DFT results

elimination of one (CH₃)₃CN ligand from surface-bound Mo((CH₃)₃CN)2(N(CH₃)₂)2, leaving Mo((CH₃)₃CN)(N(CH₃)₂)2* and (CH₃)₃CN* on Mo(321) with a 7.8 O/nm² precoverage, 1.67 nm² cell | harmonic transition-state theory on optB88-vdW//rev-vdW-DF2 (remark: the same calculation in rev-vdW-DF2 missed its lab check on clean surfaces' barriers; the layer rearranges into a higher form than its reference, and a lower one may exist; it may split as it lands; may be too fast, as any rise to the separated fragments isn't counted) | log₁₀ of the forward rate constant kf (s⁻¹) at 200 °C: 8.7 | log₁₀ of the forward rate constant kf (s⁻¹) at 300 °C: 9.6 | log₁₀ of the forward rate constant kf (s⁻¹) at 400 °C: 10.3
elementary step HCOOH* → COOH* + H* on CH₂CHCHCH₂-covered Ru(0001) with 2.0 preadsorbed CH₂CHCHCH₂ per nm², 1.02 nm² cell | harmonic transition-state theory on rev-vdW-DF2 (remark: this method missed its lab check on clean surfaces' barriers) | log₁₀ of the forward rate constant kf (s⁻¹) at 200 °C: 10.7 | log₁₀ of the forward rate constant kf (s⁻¹) at 300 °C: 11.1 | log₁₀ of the forward rate constant kf (s⁻¹) at 400 °C: 11.3 | common logarithm of the rate constant of the back reaction in s⁻¹ per site, at 300 °C and unit coverages: 3.2
reaction SiCH3* + H* → CH4* + Si* on Ni/Si-terminated NiSi(010) (axes b < a < c) | harmonic transition-state theory on optB88-vdW//rev-vdW-DF2 (remark: the same calculation in rev-vdW-DF2 missed its lab check on barriers) | log₁₀(k1/s⁻¹), forward step, per site with θ = 1 for each adsorbed reactant, T = 200 °C: -8.5 | log₁₀(k1/s⁻¹), forward step, per site with θ = 1 for each adsorbed reactant, T = 300 °C: -4.7 | log₁₀(k1/s⁻¹), forward step, per site with θ = 1 for each adsorbed reactant, T = 400 °C: -2.1 | common logarithm of the rate constant of the back reaction in s⁻¹ per site, at 300 °C and unit coverages: -1.5
detachment of the C(CHCH₃)CHCHCHCH ring from Ir(cyclo[C(CHCH₃)CHCHCHCH])(CO)₂* on Ir(111), with the ring and Ir(CO)₂ both remaining adsorbed | harmonic transition-state theory on rev-vdW-DF2 (remark: this method missed its lab check on barriers; an adsorbate's ring lies on the surface, and has nearly left its metal) | log₁₀ of the forward rate constant kf (s⁻¹) at 200 °C: 6.6 | log₁₀ of the forward rate constant kf (s⁻¹) at 300 °C: 7.7 | log₁₀ of the forward rate constant kf (s⁻¹) at 400 °C: 8.5